Relaxed structures from a DFT study of the reaction PH3(g) + CH3* → PH2* + CH4(g) (exchange with a surface group; the molecule's H atom bonds to the surface group's C atom, and the rest of the molecule stays on the surface) at a surface Ga atom on otherwise clean GaAs(111)A-2×2

They can include metastable forms and reference structures, such as a clean host or a free molecule. Learned potentials proposed many of the starting structures, and made any amorphous part.

A slab (As48CGa45H16P), relaxed in r2SCAN+rVV10 with the first 33 atoms held:
111
Lattice="13.834 0 0 6.917 11.9806 0 0 0 27.5" pbc="T T F"
H 6.917 0 6
H 3.458 1.997 6
H 10.375 1.997 6
H 13.834 3.994 6
H 3.459 5.99 6
H 10.376 5.99 6
H 6.917 7.987 6
H 10.376 9.984 6
H 17.293 9.984 6
As 0 0 7.53
As 6.917 0 7.53
As 3.458 1.997 7.53
As 10.375 1.997 7.53
As 6.917 3.994 7.53
As 13.834 3.994 7.53
As 3.459 5.99 7.53
As 10.376 5.99 7.53
As 6.917 7.987 7.53
As 13.834 7.987 7.53
As 10.376 9.984 7.53
As 17.293 9.984 7.53
Ga 2.306 0 8.345
Ga 9.223 0 8.345
Ga 5.764 1.997 8.345
Ga 12.681 1.997 8.345
Ga 2.306 3.994 8.345
Ga 9.223 3.994 8.345
Ga 5.764 5.99 8.345
Ga 12.681 5.99 8.345
Ga 9.223 7.987 8.345
Ga 16.14 7.987 8.345
Ga 5.764 9.984 8.345
Ga 12.681 9.984 8.345
As 2.358 0.001 10.796
As 9.222 0.002 10.766
As 5.729 1.951 10.791
As 12.653 2.045 10.795
As 2.305 3.995 10.768
As 9.278 3.995 10.796
As 12.657 5.95 10.79
As 5.74 6.034 10.797
As 9.224 7.985 10.767
As 16.195 7.99 10.793
As 5.741 9.932 10.791
As 12.652 10.029 10.796
Ga 8.051 2.015 11.551
Ga 14.976 1.981 11.566
Ga 4.628 3.994 11.572
Ga 8.063 5.973 11.572
Ga 14.979 6.01 11.56
Ga 11.546 7.987 11.573
Ga 8.063 9.997 11.564
Ga 14.977 9.969 11.563
Ga 18.468 11.974 11.553
Ga 4.61 0 11.722
Ga 11.534 4.003 11.717
Ga 4.612 7.985 11.721
As 8.054 1.986 14.001
As 14.992 2.016 14.023
As 4.608 3.992 14.026
As 8.089 6.001 14.027
As 14.993 5.979 14.01
As 11.502 7.964 14.023
As 8.078 9.966 14.019
As 14.989 9.998 14.018
As 18.438 11.965 14.007
As 11.537 4.013 14.133
As 4.613 7.982 14.14
As 11.522 11.978 14.141
Ga 0.007 -0.001 14.79
Ga 10.36 1.984 14.791
Ga 6.932 4.002 14.822
Ga 13.825 7.985 14.787
Ga 6.935 0.001 14.923
Ga 3.445 2.02 14.924
Ga 13.862 4.002 14.934
Ga 17.276 5.965 14.921
Ga 6.944 7.978 14.926
Ga 10.368 9.949 14.92
Ga 17.277 9.999 14.913
Ga 10.355 5.994 14.989
As 10.396 2.162 17.225
As 6.898 3.999 17.292
As 13.822 7.985 17.288
As 6.948 11.917 17.282
As 7.172 0.027 17.413
As 3.281 2.249 17.417
As 14.17 4.047 17.397
As 17.13 5.754 17.41
Ga 5.659 6.121 17.446
As 10.226 6.252 17.43
As 7.21 7.957 17.418
Ga 16.289 7.99 17.434
As 10.237 9.716 17.412
Ga 5.674 9.782 17.445
Ga 12.597 10.133 17.436
As 17.156 10.223 17.407
Ga 9.435 11.964 17.434
Ga 5.646 1.881 17.461
Ga 12.562 5.829 17.465
Ga 12.767 2.102 17.685
H 9.877 0.871 17.806
Ga 9.243 4.141 18.175
C 9.155 3.919 20.141
P 12.832 2.025 20.191
H 8.793 2.923 20.404
H 10.141 4.069 20.588
H 8.477 4.661 20.569
H 14.134 1.847 20.699
H 12.479 3.191 20.901
H 12.152 1.07 20.978

A slab (As48CGa45H16P), relaxed in r2SCAN+rVV10 with the first 33 atoms held:
111
Lattice="13.834 0 0 6.917 11.9806 0 0 0 27.5" pbc="T T F"
H 6.917 0 6
H 3.458 1.997 6
H 10.375 1.997 6
H 13.834 3.994 6
H 3.459 5.99 6
H 10.376 5.99 6
H 6.917 7.987 6
H 10.376 9.984 6
H 17.293 9.984 6
As 0 0 7.53
As 6.917 0 7.53
As 3.458 1.997 7.53
As 10.375 1.997 7.53
As 6.917 3.994 7.53
As 13.834 3.994 7.53
As 3.459 5.99 7.53
As 10.376 5.99 7.53
As 6.917 7.987 7.53
As 13.834 7.987 7.53
As 10.376 9.984 7.53
As 17.293 9.984 7.53
Ga 2.306 0 8.345
Ga 9.223 0 8.345
Ga 5.764 1.997 8.345
Ga 12.681 1.997 8.345
Ga 2.306 3.994 8.345
Ga 9.223 3.994 8.345
Ga 5.764 5.99 8.345
Ga 12.681 5.99 8.345
Ga 9.223 7.987 8.345
Ga 16.14 7.987 8.345
Ga 5.764 9.984 8.345
Ga 12.681 9.984 8.345
As 2.36 -0.001 10.794
As 9.221 0 10.766
As 5.729 1.952 10.792
As 12.654 2.043 10.795
As 2.306 3.996 10.767
As 9.276 3.996 10.796
As 5.739 6.035 10.798
As 12.653 5.951 10.788
As 9.221 7.987 10.768
As 16.196 7.988 10.796
As 5.739 9.932 10.792
As 12.652 10.029 10.796
Ga 1.145 1.98 11.56
Ga 8.052 2.014 11.552
Ga 4.629 3.995 11.576
Ga 8.061 5.975 11.579
Ga 14.974 6.008 11.557
Ga 11.543 7.987 11.573
Ga 8.061 10 11.565
Ga 14.975 9.967 11.563
Ga 18.468 11.973 11.554
Ga 4.612 -0.001 11.722
Ga 11.534 4.002 11.712
Ga 4.614 7.983 11.727
As 1.166 2.011 14.016
As 8.051 1.988 14.002
As 4.607 3.999 14.03
As 8.083 6.007 14.033
As 14.995 5.983 14.005
As 11.497 7.964 14.025
As 8.077 9.961 14.018
As 14.987 9.994 14.018
As 18.435 11.965 14.009
As 11.537 4.014 14.127
As 4.615 7.982 14.146
As 11.525 11.978 14.141
Ga 10.358 1.988 14.788
Ga 6.931 4.007 14.827
Ga 13.819 7.982 14.786
Ga 6.926 11.977 14.782
Ga 6.937 -0.001 14.923
Ga 3.453 2.023 14.925
Ga 13.867 3.998 14.911
Ga 17.275 5.971 14.928
Ga 6.94 7.983 14.949
Ga 10.366 9.952 14.92
Ga 17.274 9.994 14.916
Ga 10.351 5.992 14.987
As 10.404 2.139 17.244
As 6.911 3.982 17.282
As 13.817 7.977 17.286
As 6.95 11.918 17.295
As 7.182 0.015 17.412
As 3.295 2.249 17.418
As 14.188 4.039 17.4
As 17.125 5.752 17.39
As 10.226 6.227 17.43
As 7.216 7.97 17.417
Ga 16.284 7.978 17.432
As 10.237 9.717 17.412
Ga 5.667 9.777 17.447
Ga 12.598 10.128 17.435
As 17.149 10.213 17.411
Ga 9.442 11.968 17.436
Ga 5.661 1.87 17.463
Ga 12.793 2.111 17.46
Ga 12.564 5.817 17.464
Ga 5.676 6.102 17.662
H 9.967 0.793 17.771
Ga 9.237 4.123 18.191
C 9.186 3.927 20.16
P 5.558 5.866 20.177
H 8.475 3.157 20.464
H 10.176 3.651 20.53
H 4.885 4.712 20.629
H 8.906 4.876 20.62
H 4.778 6.832 20.847
H 6.658 5.839 21.064

A slab (As48CGa45H16P), relaxed in r2SCAN+rVV10 with the first 33 atoms held:
111
Lattice="13.834 0 0 6.917 11.9806 0 0 0 27.5" pbc="T T F"
H 6.917 0 6
H 3.458 1.997 6
H 10.375 1.997 6
H 13.834 3.994 6
H 3.459 5.99 6
H 10.376 5.99 6
H 6.917 7.987 6
H 10.376 9.984 6
H 17.293 9.984 6
As 0 0 7.53
As 6.917 0 7.53
As 3.458 1.997 7.53
As 10.375 1.997 7.53
As 6.917 3.994 7.53
As 13.834 3.994 7.53
As 3.459 5.99 7.53
As 10.376 5.99 7.53
As 6.917 7.987 7.53
As 13.834 7.987 7.53
As 10.376 9.984 7.53
As 17.293 9.984 7.53
Ga 2.306 0 8.345
Ga 9.223 0 8.345
Ga 5.764 1.997 8.345
Ga 12.681 1.997 8.345
Ga 2.306 3.994 8.345
Ga 9.223 3.994 8.345
Ga 5.764 5.99 8.345
Ga 12.681 5.99 8.345
Ga 9.223 7.987 8.345
Ga 16.14 7.987 8.345
Ga 5.764 9.984 8.345
Ga 12.681 9.984 8.345
As 2.359 0 10.796
As 9.222 0.002 10.766
As 5.73 1.951 10.792
As 12.654 2.044 10.794
As 2.306 3.994 10.767
As 9.277 3.995 10.796
As 5.738 6.035 10.796
As 12.656 5.951 10.79
As 9.223 7.986 10.768
As 16.194 7.989 10.796
As 5.739 9.932 10.792
As 12.652 10.029 10.795
Ga 1.143 1.98 11.563
Ga 8.053 2.015 11.555
Ga 4.629 3.994 11.572
Ga 8.061 5.974 11.571
Ga 14.978 6.007 11.561
Ga 11.545 7.988 11.576
Ga 8.061 9.998 11.566
Ga 14.975 9.969 11.563
Ga 18.467 11.975 11.553
Ga 4.612 -0.001 11.722
Ga 11.535 4.003 11.712
Ga 4.612 7.984 11.722
As 1.163 2.013 14.019
As 8.052 1.985 14.007
As 4.608 3.993 14.024
As 8.085 6.003 14.024
As 14.995 5.982 14.013
As 11.502 7.965 14.025
As 8.079 9.965 14.023
As 14.987 9.999 14.016
As 18.435 11.966 14.008
As 11.539 4.013 14.128
As 4.613 7.982 14.141
As 11.525 11.978 14.14
Ga 0.006 -0.001 14.789
Ga 10.36 1.988 14.794
Ga 6.931 4.005 14.824
Ga 13.825 7.987 14.792
Ga 3.45 2.02 14.925
Ga 13.865 4 14.927
Ga 3.445 5.964 14.926
Ga 6.944 7.979 14.933
Ga 10.371 9.953 14.925
Ga 17.273 9.996 14.913
Ga 13.851 11.979 14.933
Ga 10.352 5.991 14.979
As 10.4 2.151 17.246
As 6.898 4.001 17.292
As 13.821 7.987 17.281
As 6.946 11.925 17.301
As 7.171 0.029 17.422
As 3.281 2.258 17.411
As 14.178 4.052 17.415
As 17.133 5.755 17.413
As 10.217 6.233 17.415
As 7.207 7.968 17.426
Ga 16.284 7.987 17.439
As 10.234 9.724 17.413
Ga 5.659 9.787 17.449
As 17.143 10.222 17.402
Ga 9.439 11.974 17.438
Ga 5.645 1.884 17.464
Ga 12.788 2.12 17.473
Ga 12.56 5.842 17.488
Ga 5.661 6.124 17.455
Ga 12.597 10.13 17.461
H 9.962 0.808 17.779
Ga 9.234 4.138 18.201
C 9.143 3.89 20.157
H 8.586 2.983 20.398
H 9.97 7.954 20.371
H 10.148 3.802 20.574
H 8.646 4.743 20.621
P 11.313 7.602 20.648
H 10.992 6.25 20.935
H 11.243 7.988 22.015

A slab (As48Ga45H12P), relaxed in r2SCAN+rVV10 with the first 33 atoms held:
106
Lattice="13.834 0 0 6.917 11.9806 0 0 0 27.5" pbc="T T F"
H 6.917 0 6
H 3.458 1.997 6
H 10.375 1.997 6
H 13.834 3.994 6
H 3.459 5.99 6
H 10.376 5.99 6
H 6.917 7.987 6
H 10.376 9.984 6
H 17.293 9.984 6
As 0 0 7.53
As 6.917 0 7.53
As 3.458 1.997 7.53
As 10.375 1.997 7.53
As 6.917 3.994 7.53
As 13.834 3.994 7.53
As 3.459 5.99 7.53
As 10.376 5.99 7.53
As 6.917 7.987 7.53
As 13.834 7.987 7.53
As 10.376 9.984 7.53
As 17.293 9.984 7.53
Ga 2.306 0 8.345
Ga 9.223 0 8.345
Ga 5.764 1.997 8.345
Ga 12.681 1.997 8.345
Ga 2.306 3.994 8.345
Ga 9.223 3.994 8.345
Ga 5.764 5.99 8.345
Ga 12.681 5.99 8.345
Ga 9.223 7.987 8.345
Ga 16.14 7.987 8.345
Ga 5.764 9.984 8.345
Ga 12.681 9.984 8.345
As 2.357 0.001 10.796
As 9.223 0 10.766
As 5.73 1.95 10.792
As 12.655 2.045 10.795
As 9.278 3.994 10.794
As 16.137 3.994 10.768
As 12.659 5.949 10.79
As 5.736 6.035 10.795
As 9.223 7.987 10.767
As 16.194 7.985 10.795
As 5.741 9.931 10.791
As 12.656 10.031 10.795
Ga 1.143 1.981 11.573
Ga 8.052 2.013 11.552
Ga 4.627 3.993 11.568
Ga 8.06 5.973 11.562
Ga 14.979 6.006 11.575
Ga 11.548 7.988 11.563
Ga 8.062 9.999 11.571
Ga 14.98 9.965 11.565
Ga 18.469 11.974 11.553
Ga 11.534 4.003 11.713
Ga 4.611 7.986 11.722
Ga 11.526 11.979 11.722
As 8.059 1.98 14.006
As 14.989 2.016 14.026
As 4.589 3.992 14.024
As 8.077 6.006 14.017
As 14.982 5.957 14.025
As 11.516 7.989 14.016
As 8.072 9.979 14.023
As 14.998 9.989 14.019
As 18.446 11.958 14.003
As 11.542 4.011 14.129
As 4.611 7.981 14.14
As 11.522 11.978 14.14
Ga 13.839 0.014 14.824
Ga 10.374 1.975 14.786
Ga 6.913 3.998 14.79
Ga 13.839 7.975 14.796
Ga 3.439 2.013 14.933
Ga 10.363 6.017 14.923
Ga 17.268 5.971 14.927
Ga 6.942 7.99 14.926
Ga 10.36 9.96 14.928
Ga 17.284 9.997 14.928
Ga 13.854 11.97 14.915
Ga 13.85 3.976 14.984
As 10.487 2.103 17.237
As 6.845 3.994 17.301
As 13.834 7.975 17.294
As 6.928 11.97 17.294
As 3.294 2.241 17.423
As 14.137 3.995 17.425
As 17.132 5.747 17.418
Ga 5.647 6.18 17.443
As 10.246 6.318 17.408
As 7.23 7.969 17.412
Ga 16.31 7.996 17.45
As 10.245 9.734 17.414
Ga 12.606 10.112 17.442
As 17.188 10.226 17.416
As 14.114 11.973 17.404
Ga 5.644 1.807 17.452
Ga 9.264 4.153 17.483
Ga 12.599 5.803 17.477
Ga 5.722 9.826 17.468
Ga 9.388 11.965 17.459
H 9.575 1.035 17.79
Ga 12.796 2.091 18.16
H 12.122 0.66 20.503
P 12.517 2.026 20.482
H 13.884 1.716 20.728
